Computed values

Formula, Space group, System, Functional, Remark, Result
α-quartz GeO2, P3121, Ni on Ge's site, r²SCAN, this charge state isn't settled, nearest-neighbor Ni-O distance (charge state +5) 1.80 angstrom; displacement of Ni from the lattice site in charge state +5 1.81 angstrom; nearest-neighbor Ni-O distance (charge state +3) 1.71 angstrom; displacement of Ni from the lattice site in charge state +3 0.48 angstrom; nearest-neighbor Ni-O distance (charge state 0) 1.79 angstrom; displacement of Ni from the lattice site in charge state 0 0.01 angstrom
rhombohedral ordered PbZr0.5Ti0.5O3, R3m, Ni_Ti defect, r²SCAN, -, nearest-neighbor Ni-O distance (charge state +2) 1.84 angstrom; displacement of Ni from the lattice site in charge state +2 0.32 angstrom; nearest-neighbor Ni-O distance (charge state 0) 1.90 angstrom; displacement of Ni from the lattice site in charge state 0 0.14 angstrom; nearest-neighbor Ni-O distance (charge state -1) 1.91 angstrom; displacement of Ni from the lattice site in charge state -1 0.13 angstrom